Computed values

HfNiSb (P-6m2) was studied in r²SCAN, where its wavelength (dip in reflectance) equals 650 nm and its reflectance (dip in reflectance) equals 43 %.
Sc₅Zn₂Sn (I4/mcm) was studied in r²SCAN, where its wavelength (dip in reflectance) equals 600 nm and its reflectance (dip in reflectance) equals 40 %.